formula  symmetry  system  functional  remark  result
Ti54Al36O10 with an amorphous structure  -  melt-quench model  DFT (PBEsol)  a learned potential made the glass  density 4.00 g/cm³
the gas-phase addition MoO2Br2 + H2S → MoO(OH)(SH)Br2  -  -  r²SCAN-D4//ωB97X-D3(BJ)  not checked against measurements  activation enthalpy at 298 K (from separated reactants, singlet path) 67.1 kJ/mol
aminated m-HfO2(001) (bridging NH2: 3.8 nm⁻², bridging OH: 3.8 nm⁻²)  -  band of the symmetric N-H stretch of weakly hydrogen-bonded NH2 bonded to two Hf (2 modes per cell) at the reacting site after the step N-H* + HfCl4 → N-HfCl3* + HCl, in-plane cell area of 1.1 nm²  r²SCAN+rVV10  the product may have lower forms  mean length of the stretching bonds 1.017 Å; Cartesian force constant between the bond's two atoms (along the bond) 39.8 eV/Å²; hydrogen-bond length from H to Cl 2.46 Å
antiparallel bilayer of WS2 on MoS2 sliding from AbA BaB to AbA CbC stacking  -  stacking sequence read from the bottom up, capital letters denote anions, lattice-matched by strain  rev-vdW-DF2  not checked against measurements; this method probably binds layers somewhat too strongly  interlayer binding energy (in AbA BaB stacking) 22.59 meV/Å²; sliding barrier (out of AbA BaB stacking) 23.25 meV per unit cell; sliding barrier per area (out of AbA BaB stacking) 2.677 meV/Å²; sliding barrier (out of AbA CbC stacking) 5.40 meV per unit cell
hydrolytic cleavage of the silicon–nitrogen bond of the SiBN model compound Si(NH2)3-NHBH2 facilitated by aqueous H3PO4  -  explicit solvation by 3 further H2O, 1 mol dm⁻³ etchant, by an associative mechanism  PBE0-D3(BJ)/SMD//B3LYP-D4  this method missed its lab check; probably overstates the barrier, as another protonated group would leave first; ωB97M-V's Si-N barriers are far below those from measured etch rates  Gibbs energy barrier at 25 °C (largest rise from the reactants or any minimum reached first, even off the path) 98.4 kJ/mol; log10 of the Eyring rate per bond in s⁻¹ (25 °C, 1 mol/L of etchant) -4.5
hexagonal La2O3  P-3m1  Fe on La's site, charge +3, spin 2, about C1 symmetry, nucleus: O with 1 Fe at 1.73 Å and 3 La at 2.65 to 2.79 Å, 1.73 Å from the atom with the most spin  DD-PBE0 on HSE06 geometries  this charge is never the stable one; a lower, rearranged state exists  isotropic ¹⁷O hyperfine coupling a -10.1 MHz; axial ¹⁷O hyperfine coupling b (A∥ = a + 2b) -5.16 MHz; net spin on the atom (in its Voronoi cell) 0.166 electrons
amorphous 2:3:1 indium-gallium-zinc oxide  -  O atom (bonded to 1 In and 2 Ga; to 1 In and 3 Ga without the defect; 3.68 Å from the defect) at an O vacancy holding two H (charge +2; as one H on metal and a hydroxyl; the missing O was bonded to 2 In and 2 Ga; nearest metals Ga at 1.9 Å, Ga at 2.4 Å, In at 2.5 Å, In at 3.0 Å and In at 3.4 Å)  HSE06 on r²SCAN geometries  such values missed their lab check; a learned potential made the glass  quadrupole coupling C_Q of ¹⁷O 5.18 MHz
Y/P co-substituted Pca2₁ HfO2 (Y on 6.25% of cation sites, P on 6.25% of cation sites)  -  zero external stress, random alloy modelled by one Hf28Y2P2O64 SQS  HSE06 on r²SCAN+rVV10 geometries  not checked against measurements  theoretical band gap (counting any defect levels) 5.90 eV
aluminum at the Σ5 (310)[001] symmetric tilt grain boundary in bcc tungsten  -  one impurity atom per 0.79 nm²  RPBE  the same calculation in r2SCAN missed its lab check  segregation energy from a substitutional site in bulk W (negative if bound) (most stable site) -0.36 eV
H-adsorbed β-Si3N4(10-10) (4.5 atoms/nm² added to the pristine surface)  -  surface area of 1.32 nm² per cell  r²SCAN+rVV10  a rebuilt layer, which a real surface needn't reach; from a provisional projection  mean ICOHP of the intact back bonds to Si before the modification (surface N bonded to 1 H of the added atoms) -10.63 eV; mean ICOHP of the intact back bonds to Si after the modification (surface N bonded to 1 H of the added atoms) -8.60 eV
gaseous TiC8Cl3H17N2 in the saturated vapor over solid Ti2(iPr-amd)2Cl6  -  molecular crystal, space group P21/c, Z = 2 in the primitive cell  rev-vdW-DF2  this method missed its lab check on differences between like compounds; melting and decomposition are ignored; this method overstates metal-organics' vapor pressures, on average over tenfold; this functional's sublimation energies depend on the pseudopotentials  mole fraction (at the temperature where the vapor pressure is 1 Torr) 1
zinc-blende aluminium arsenide  -  silicon substituting for aluminum neighboring beryllium substituting for aluminum, energetically preferred configuration in each charge state  DFT (r2SCAN)  not checked against measurements  lowest principal value of the elastic dipole (positive if it expands the crystal) (charge 0) -7.3 eV; middle principal value of the elastic dipole (positive if it expands the crystal) (charge 0) -7.3 eV; highest principal value of the elastic dipole (positive if it expands the crystal) (charge 0) -7.2 eV
the aqueous cleavage of the Ge-O bond of Ge(OGeH3)2(OH)-OGeH3 (a cluster model of GeO2) by F⁻  -  3 further explicit waters, etchant at 1 mol/L, associative path  ωB97M-V/SMD//B3LYP-D4  this method missed its lab check  gas-phase electronic part of the Gibbs energy barrier at 25 °C -65.0 kJ/mol; continuum solvation part of the Gibbs energy barrier at 25 °C 71.0 kJ/mol; zero-point part of the Gibbs energy barrier at 25 °C 1.8 kJ/mol; thermal enthalpy part of the Gibbs energy barrier at 25 °C -5.8 kJ/mol; entropic (-TΔS) part of the Gibbs energy barrier at 25 °C 70.4 kJ/mol
amorphous InGaO_x (In/Ga = 1/5)  -  O atom (bonded to 3 Ga at 1.84 to 1.90 Å), defect-free, melt-quenched sample 6  HSE06 on r²SCAN geometries  such values missed their lab check; a learned potential made the glass  quadrupole coupling C_Q of ¹⁷O 6.17 MHz
HI(ads) → H(ads) + I(ads) on Ir(111) at 13.6 nm⁻² F precoverage  -  in-plane cell area 1.03 nm²  optB88-vdW//rev-vdW-DF2  not checked against measurements; an adsorbed state may be short-lived  reaction energy (each species adsorbed separately) -0.47 eV
wurtzite GaN  P63mc  B on Ga's site next to Mn on Ga's site, charge +2, spin 1, about Cs symmetry, nucleus: N with 1 Mn at 1.69 Å and 2 Ga at 2.00 Å, 1.69 Å from the atom with the most spin  hybrid DFT (HSE06)  -  isotropic ¹⁴N hyperfine coupling a -4.07 MHz; axial ¹⁴N hyperfine coupling b (A∥ = a + 2b) -1.89 MHz; quadrupole coupling eQVzz/h of ¹⁴N 0.90 MHz; field-gradient asymmetry η 0.03; net spin on the atom (in its Voronoi cell) -0.087 electrons; net s spin on the atom (in its PAW sphere) -0.005 electrons
reaction Rh(cod)(Cp)* → Rh(cyclo[CCHCHCHCH])(cod)* + H* on Rh(211) precovered with 11.2 H per nm²  -  1.78 nm² cell, cod: 1,5-cyclooctadiene  harmonic transition-state theory on RPBE//rev-vdW-DF2  may be too fast, as any rise to the separated fragments isn't counted  log10 of the reaction probability per collision from the gas (300 °C, if the layer doesn't block it) -25.4
amorphous 1:4:1 indium-gallium-zinc oxide  -  O atom (bonded to 1 In and 2 Ga; 3.48 Å from the defect) at interstitial H (charge +1; as a hydroxyl; nearest metals Ga at 2.4 Å, In at 2.7 Å, Ga at 3.0 Å, Zn at 3.1 Å and Ga at 3.4 Å)  DFT (r2SCAN)  not checked against measurements; a learned potential made the glass; without the cell's charged background, about 0.2 eV higher per unit of positive charge; with the core hole its sign may differ  initial-state O 1s binding-energy shift (relative to its element's mean in the defect-free film) 0.35 eV; initial-state O 1s binding-energy shift (relative to the same atom without the defect) 0.22 eV
N_O defect near the interface between amorphous Al2O3 and the amorphous InGaZn4O7 beneath it  -  site with 1 Al, 2 Ga and 1 Zn neighbors in amorphous InGaZn4O7, 1.0 Å away from interface 1  hybrid DFT (HSE06)  one site in one model; a metastable level; includes a wider rearrangement of the stack; this method missed its lab check  transition level above valence band of amorphous InGaZn4O7 (+2/0) 1.38 eV; transition level above valence band of amorphous InGaZn4O7 (+1/0) 1.23 eV; transition level below conduction band of amorphous InGaZn4O7 (+1/0) 1.25 eV; transition level above valence band of amorphous Al2O3 (+1/0) 1.05 eV; transition level below conduction band of amorphous Al2O3 (+1/0) 4.39 eV
pre-reactive complex for the protonolysis reaction InF3 + HBr → InBrF2 + HF in the gas phase  -  spin multiplicity 1  ωB97X-D3(BJ)  -  In-F distance (bond that the reaction breaks) 1.96 Å; In-F Mayer bond order (bond that the reaction breaks) 0.79; H-Br distance (bond that the reaction breaks) 1.43 Å; H-Br Mayer bond order (bond that the reaction breaks) 0.93; In-Br distance (bond that the reaction forms) 2.77 Å; In-Br Mayer bond order (bond that the reaction forms) 0.35
bixbyite yttrium sesquioxide  -  chlorine substituting for oxygen, spin-polarized, total moment 0 μB at charge state +1 and 1 μB at charge state 0  DD-r²SCAN  the host also self-traps holes; such values missed their lab check  emission width at 0 K (hole capture at charge 0) 0.57 eV
amorphous InGaO_x (In/Ga = 3/1)  -  O atom (bonded to 4 In at 2.09 to 2.31 Å), defect-free, melt-quenched sample 8  HSE06 on r²SCAN geometries  such values missed their lab check; a learned potential made the glass  quadrupole coupling C_Q of ¹⁷O 1.58 MHz
zinc-blende gallium monoarsenide  -  gallium vacancy neighboring selenium substituting for arsenic, charge 0, spin 1, about Cs symmetry, nucleus: As with 3 Ga at 2.44 to 2.46 Å, with the most spin, mean of 2 alike  hybrid DFT (HSE06)  the ground state is unsure  quadrupole coupling eQVzz/h of ⁷⁵As 85.1 MHz; field-gradient asymmetry η 0.21; net spin on the atom (in its Voronoi cell) 0.469 electrons; net s spin on the atom (in its PAW sphere) 0.020 electrons; net p spin on the atom (in its PAW sphere) 0.234 electrons
magnesium monoxide  Fm-3m  niobium substituting for magnesium, charge +2, spin 1/2, about D4h symmetry, nucleus: Mg with 6 O at 2.05 to 2.15 Å, 3.04 Å from the atom with the most spin, mean of 4 alike  DD-PBE0 on HSE06 geometries  -  quadrupole coupling eQVzz/h of ²⁵Mg -1.68 MHz; net spin on the atom (in its Voronoi cell) 0.002 electrons
amorphous hydrogenated silicon carbonitride (a-SiCN:H) containing 21 at.% hydrogen (Si46N32C26H28 model)  -  reaction Si-H + HCl → Si-Cl + H2 of one molecule with one Si-H bond, one bond (1.5 Å) selected as representative, nearest neighbors of the attacked Si: H 1.50 Å, C 1.78 Å, C 1.82 Å, C 1.97 Å, leaving H bonded to 1 Si  rev-vdW-DF2 on r²SCAN+rVV10 geometries  barely checked against measurements; the glass is a bond-switching model; other bonds change too; this glass's gap and easiest reactions may be those of defects; probably about 0.2 eV too low, to judge by coupled cluster on molecules  transition-state energy (relative to the free gas and the empty glass) 0.74 eV; activation barrier (from the molecule's lowest state beside the bond) 1.27 eV
the reaction CpH* → (Cp)* + H* on Al-terminated D023-ZrAl3(110)  -  -  harmonic transition-state theory on RPBE//rev-vdW-DF2  -  log10 of the forward rate constant in s⁻¹ (200 °C) 4.0; log10 of the forward rate constant in s⁻¹ (300 °C) 5.6; log10 of the forward rate constant in s⁻¹ (400 °C) 6.8; log10 of the backward rate constant in s⁻¹ (300 °C, per site at unit coverages) 2.2; log10 of the reaction probability per collision from the gas (300 °C) -9.0
elemental tantalum  P42/mnm  Mn in solid solution  RPBE on r²SCAN geometries  the same calculation in r2SCAN missed its lab check  equilibrium activation energy of diffusion as an interstitial, from its most stable site 3.01 eV
amorphous 2:1:1 indium-gallium-zinc oxide  -  O atom (of those within 4 Å) whose 1s level changes most at an O vacancy holding one H (charge -1; with two electrons trapped on metals)  HSE06 ΔSCF on r²SCAN geometries  not checked against measurements; a learned potential made the glass; without the cell's charged background, about 0.2 eV higher per unit of positive charge; most sites may ionize in a larger cell; some sites aren't minima in HSE06; some sites include a lasting rearrangement of the glass; most sites are probably less stable than at charge +1  core-level O 1s binding-energy shift (relative to its element's mean in the defect-free film, mean over 34 sites) -0.27 eV; core-level O 1s binding-energy shift (relative to its element's mean in the defect-free film, lowest of 34 sites) -1.02 eV; core-level O 1s binding-energy shift (relative to its element's mean in the defect-free film, highest of 34 sites) 0.64 eV; core-level O 1s binding-energy shift (relative to its element's mean in the defect-free film, mean over the 6 sites where it's bonded to 2 In and 1 Ga) -0.04 eV; core-level O 1s binding-energy shift (relative to its element's mean in the defect-free film, mean over the 3 sites where it's bonded to 2 In and 1 Zn) -0.86 eV; core-level O 1s binding-energy shift (relative to its element's mean in the defect-free film, mean over the 5 sites where it's bonded to 3 In) -0.76 eV
gas-phase conversion of HfCl4 to Hf(CH3CH2O)Cl3 via protonolysis by CH3CH2OH with release of HCl  -  -  ωB97M-V//ωB97X-D3(BJ)  this method missed its lab check on transition metals' reaction enthalpies  reaction enthalpy at 298 K -9.3 kJ/mol; Gibbs energy of reaction at 100 °C and 1 bar -8.6 kJ/mol; Gibbs energy of reaction at 200 °C and 1 bar -7.7 kJ/mol; Gibbs energy of reaction at 300 °C and 1 bar -6.7 kJ/mol; Gibbs energy of reaction at 400 °C and 1 bar -5.8 kJ/mol
initially bare CoSi2(111), ending in a Si-Co-Si trilayer, after adsorbing 3.6 Br per nm²  -  1.10 nm² cell  r²SCAN+rVV10  from a provisional projection  mean Br-Co ICOHP (added Br bonded to 1 Co and 1 Si) -1.05 eV; mean Br-Co bond order ICOBI (added Br bonded to 1 Co and 1 Si) 0.20; mean Br-Si ICOHP (added Br bonded to 1 Co and 1 Si) -4.62 eV; mean Br-Si bond order ICOBI (added Br bonded to 1 Co and 1 Si) 0.65
added carbon atom in amorphous TaC  -  single configuration, highest saddle point along the easiest infinite (percolating) pathway, C/Ta/Ta/Ta neighbours at 1.39/2.02/2.05/2.31 Å, no zero-point correction  DFT (r2SCAN)  not checked against measurements; exchange with the host's own atoms wasn't searched, and may be easier; for H in metallic glasses such barriers are mostly above the measured ones; a learned potential made the glass  activation energy of permeation (per atom, from diamond) 2.83 eV; activation energy of diffusion 2.91 eV
bare amorphous Al2O3  -  etch step CH2F2(g) → CH2F (on 1 Al and 1 O) + F (on 1 Al) (CH2F2 breaking its C-F bond), 1.11 nm² cell  r²SCAN+rVV10  one patch of a glass that a learned potential made  change in the cell's outward dipole (with the products adsorbed, from the surface before the step) 0.13 e Å